{"formula": "La₃CoGa₃Ge₂", "sg": "P31m, no. 157", "case": "neutral Gaᵢ center, vs. pure elements, 27 atoms/cell", "xc": "HSE06", "remark": "doubtful: it includes the strain energy of another functional's geometry", "ΔEf [eV]": 0.83}